Computed values

According to HSE06 hybrid DFT, LaCu₂InO₄ [P3̄m1] (+3% (0001) biaxial strain, out-of-plane dimension fixed) has a lowest q = 0 optical phonon frequency ν_opt (minus sign if imaginary) of 37.52 1/cm.
According to M08-HX, Cs₂BaCl₂Br₂ [I4/mmm] (in the unit cell of Cs₂PbCl₂Br₂) has a computed Eg (direct) of 6.867 eV.
According to HISS, Cu4AlGaS6 [Cm] (-1.2% biaxial strain in the (001) plane) has a cell volume per atom of 18.0 Å3/atom.
According to DFT (PBEsol), WAs₂ [C2/m] (+2.4% (010) biaxial strain, out-of-plane dimension fixed) has a lowest q = 0 optical phonon frequency ν_opt (minus sign if imaginary) of 110.3 1/cm.
According to DFT (PBEsol), PdAuIn2 [P4/mmm] has a second-order elastic constant C13 of 111.5 GPa, a second-order elastic constant C33 of 123.3 GPa, a second-order elastic constant C44 of 29.30 GPa, a Drude plasma energy ħω_p averaged over directions of 7.075 eV, an in-plane Drude plasma frequency of 7.252 eV and a ħω_p,c of 6.707 eV.
At the optB88-vdW level, BaCaAs2 [P-6m2] (-2% uniaxial strain along [1-100]) shows an elastic strain energy of 2.162 meV atom⁻¹ and a σ (uniaxial, tension positive) of -1.074 GPa.
According to DFT (PBEsol), NaSr₂LaSe₄ [P2/m] (-1.5% (001) biaxial strain, out-of-plane dimension fixed) has an elastic strain energy of 4.234 meV atom⁻¹ and a mean biaxial stress (tension positive) of -1.635 GPa.
At the DFT (PBEsol) level, CsNaTa₂O₆ [Fm3̄m] shows a G_VRH of 124.1 GPa, an E_Hill of 308.5 GPa, a second-order elastic constant C11 of 422.2 GPa, a second-order elastic constant C12 of 88.87 GPa and a second-order elastic constant C44 of 101.7 GPa.
At the HSE06 hybrid DFT level, CsAcTeSe [R3m] (under uniaxial strain of +0.5% in the [112̄0] direction) shows a computed Eg (direct) of 3.075 eV.
According to DFT (PBEsol), Mg3Nb2O8 [C2/m] (-3% uniaxial strain along [001]) has a lowest q = 0 optical phonon frequency ν_opt (minus sign if imaginary) of 119.1 1/cm.
At the DFT (PBEsol) level, Sr₂PtAuN [P4/mmm] shows a room-temperature resistivity of 10.4 uOhm cm.
At the PBEsol+DMFT level, IrRh [P4/mmm] shows a largest lasting magnetic moment of any d shell in the paramagnetic regime of 0.091 μ_B, a largest instantaneous d-electron local moment of 1.304 μ_B and a ratio of the quasiparticle effective mass to the band mass of 1.092.
According to rVV10, Zr₄P₂Se₃S [Pm] (under uniaxial strain of -1.5% in the [100] direction) has an elastic strain energy of 2.003 meV atom⁻¹ and a σ (uniaxial, tension positive) of -1.925 GPa.
At the r2SCAN meta-GGA level, Al2PSb [R3m] (at 3 GPa) (remark: without LO-TO splitting) shows a highest Γ-point phonon frequency of 440 1/cm.
At the PET-OMat-S (machine-learned potential) level, La2SnSe [R-3m] shows a lowest q = 0 optical phonon frequency ν_opt (minus sign if imaginary) of 89.32 1/cm.
According to HSE06 hybrid DFT, InMnGaF₆ [P312] ((0001) in-plane biaxial strain of +1.5%) (remark: without LO-TO splitting) has a highest Γ-point phonon frequency of 504 1/cm.